{"formula": "V2CoB2H", "sg": "P4/mbm", "xc": "r2SCAN", "formation energy [eV per atom]": -0.56}